Simulation summary

Within rev-vdW-DF2, the band of the rock of NH2 bonded to Si (mixed with the wag of NH2 bonded to Hf and Si; the highest in wavenumber of 3 such; one mode per cell) at the reacting site after the step N-HfCl(NH2)2* + NH3 → N-Hf(NH2)3* + HCl (earlier: HfCl4 binds at N-H and loses Cl as HCl, then NH3 replaces the grafted group's Cl with NH2, releasing HCl (twice)) on β-Si3N4(0001) with 6.0 NH2 and 6.0 NH per nm² (1.5 nm² cell) (remark: not checked against measurements; the product may have lower forms) is found to have an out-of-plane IR intensity per cell of 7.5 km/mol.

Within r2SCAN+rVV10, one Kr atom in amorphous-phase Al$_{2}$SiO$_{5}$ (at the minimum-energy site of one simulation cell, centre 2.91 Å from the closest atom of the guest-free glass, closest contact Kr···O = 3.01 Å) (remark: not checked against measurements; a learned potential made the glass) is found to have a binding energy of the dissolved species in the host (free gas as zero, negative if bound) of -0.22 eV and a zero-point energy correction to the solution energy of 0.01 eV.

Within hybrid DFT (HSE06), a Ga atom (bonded to 3 N at 1.91 to 1.93 Å and 1 O at 1.99 Å; 3.9 Å from the defect's centre; 0.9 Å into the GaN from the interface at the Ga face (0001) of GaN) at an O vacancy with added H (charge +3; 2.7 Å into the amorphous Al2O3 from the interface at the Ga face (0001) of GaN) in a stack of Al$_{2}$O$_{3}$/GaN(0001) (remark: one small model of the interface; the glass has partly ordered; includes a wider rearrangement of the stack; atoms move off their sites; the passivant doesn't stay bonded at the defect) is found to have a Ga IAO charge (ground state) of 0.94 e.

Within harmonic transition-state theory on rev-vdW-DF2, decomposition of adsorbed RuO(CH$_{2}$CHCHCH$_{2}$) to adsorbed RuO and adsorbed CH$_{2}$CHCHCH$_{2}$ on the Ru(10-15) surface (remark: this method missed its lab check on barriers) is found to have a log10 of the site-normalized backward rate constant in s⁻¹ at unit coverages, 300 °C of 5.2.

Within rev-vdW-DF2, one Zn atom filling a single Zr vacancy 4.6 Å beneath the Si-terminated (021) facet of ZrSi$_{2}$ (axes c < a < b, Zn relaxes off the site) (remark: this method missed its lab check on pure metals) is found to have a Zn_Zr defect formation energy with chemical potentials from solid Zn and solid Zr of 4.01 eV.

The etch step *SH + *SH → *S + H2S(g) (H2S forming from SH and a neighbouring SH; once the site has reacted with 2 HBr) on clean ZnS(110) in the B3 (zinc-blende) structure (cell area 1.22 nm²) was studied in rev-vdW-DF2//r2SCAN+rVV10 (remark: not checked against measurements; the initial surface may have a lower form), where its reaction energy including product desorption equals 0.97 eV and its E$_{rxn}$ to the adsorbed product state equals 0.04 eV.

Within PBE0-D3(BJ) on r2SCAN+rVV10 geometries, the reaction Si-O + H2 → Si-H + H-O of one molecule with one Si-O bond in amorphous-phase Hf$_{2}$Si$_{2}$O$_{5}$N$_{2}$ (1.61 Å Si–O bond, the one site taken for a low TS, attacked Si neighbours 3 O and 1 N, leaving O neighbours 1 Si and 1 Hf, 97° to the bond) (remark: a learned potential made the glass; the attacked bond doesn't fully break) is found to have a calculated supercell band gap at Γ in the product state of 5.25 eV.

Within r2SCAN+rVV10, a neutral Mg atom on In's site in unpassivated clean InAs(110) surface (surface supercell of 1.57 nm²) is found to have an average Mg–host bond length in the topmost atomic layer of 2.58 Å, an average bond length between Mg in the second atomic layer and its host neighbors of 2.63 Å, a ⟨d(Mg–host)⟩ for Mg in atomic layer 3 of 2.60 Å, a mean host–Mg bond length, layer 4 of 2.59 Å and a mean distance from magnesium in the sixth atomic layer to its bonded host neighbours of 2.59 Å.

Within ωB97X-D3(BJ), the gas-phase oxidative addition TaHCp2 + Si2H6 → TaH(SiH3)2Cp2 (remark: spin-contaminated) is found to have an entropy of activation at 298 K and 1 bar (singlet pathway, from separated reactants) of -177.5 J/(mol K) and a ΔZPE‡ (singlet, relative to separated reactants) of 4.7 kJ/mol.

An O atom (bonded to 2 In and 1 Ga; 3.90 Å from the defect) at interstitial H (charge -1; as a hydroxyl; nearest metals In at 2.3 Å, In at 2.4 Å, In at 2.7 Å, In at 2.9 Å and In at 2.9 Å) in a-InGaO (In:Ga = 3:1) was studied in LAK on r2SCAN geometries (remark: such values missed their lab check; a learned potential made the glass; metals trap two of the electrons, and in HSE06 such forms are almost never as stable as charge +1), where its ¹⁷O NMR quadrupolar coupling parameter C_Q equals 4.18 MHz.

Within r2SCAN+rVV10, the ligand transfer O* + COCl2 → O-COCl* + Cl*, which hands Cl to a top Sn atom (originally bonded to 5 O) on bare rutile SnO2(110) (1.29 nm² cell) (remark: not checked against measurements; sensitive to the slab's thickness) is found to have a transition-state energy relative to the initial state of the path of 0.16 eV, a ΔE$_{TS}$ (relative to the separated reactants) of -0.91 eV and an energy barrier for the back reaction of 2.03 eV.

Within HSE06-D3(BJ)//r2SCAN+rVV10 with a ωB97M-V cluster correction, the etch step (*O)3Si(OCH3) + HF(g) + HF(g) → (*O)3SiF + CH3OH(g) + HF(g) (HF replacing OCH3, with a second HF as the proton's relay) on α-cristobalite SiO$_{2}$(101) with 4.9 OCH$_{3}$ per nm² (in-plane cell area of 1.63 nm²) (remark: r2SCAN+rVV10 missed its lab check on barriers) is found to have an E$_{a}$ (from the adsorbed state) of 0.98 eV, a ΔE$_{TS}$ vs. isolated reactants of 0.09 eV, a backward barrier from the surface-bound products of 1.38 eV and an overall reaction barrier, taken as the greatest climb from any state to a later one on the energy profile including desorption of 1.04 eV.

the aqueous cleavage of the In-O bond of In(OH)2(H2O)-OIn(OH)2(H2O) (a cluster model of In2O3) by HF (3 further explicit waters, etchant at 1 mol/L, a path on which the metal first binds the new group) was studied in ωB97M-V/SMD//B3LYP-D4 (remark: this method missed its lab check; the metal has fewer neighbors than in many solids, so may react far more easily than its film; the metal may hold too few waters; ωB97M-V's barriers on metals are below measured ones; forms with a further bridge, which can be much lower, were left out), where its ΔG‡(25 °C, largest rise from reactants or any earlier minimum) equals 38.4 kJ/mol and its common logarithm of the transition-state theory (TST) rate per bond per second in 1 molar etchant at 25 °C equals 6.1.

Nb adatom at a close-packed Al(100) step was studied in r2SCAN+rVV10 (remark: this method missed its lab check on barriers; the adatom is metastable, as it's lower once it enters or rearranges the surface; it may sink or react before it hops; functionals disagree on its spin), where its diffusion barrier for hopping along the lower step edge equals 0.326 eV, its activation energy for hopping down over the step edge, starting at the upper edge equals 1.772 eV and its step-descent barrier by exchange, from the upper step edge equals 0.087 eV.

Within rev-vdW-DF2, the band of the rock of NH2 bonded to Al and Hf (one mode per cell) at the reacting site after the step N-H* + HfCl4 → N-HfCl3* + HCl on AlN(10-10) passivated with one NH$_{2}$ group on every outermost Al and one H atom on every outermost N (simulation cell of 0.9 nm²) (remark: the product may have lower forms; less sure, as it couples to atoms that were held) is found to have a harmonic normal-mode frequency of 577 1/cm.

Within DD-r2SCAN, the Cd$_{Ga}$–Va$_{Ga}$ center in wurtzite gallium nitride (net magnetization 2 μB (q = 0), 3 μB (q = -1), metastable geometry for q = 0) (remark: the same atoms are lower as another defect; may be a broken-symmetry spin state; the spin is unsure) is found to have a (-/0) acceptor level above the valence band of 1.36 eV and a (-/0) acceptor level below the conduction band of 2.33 eV.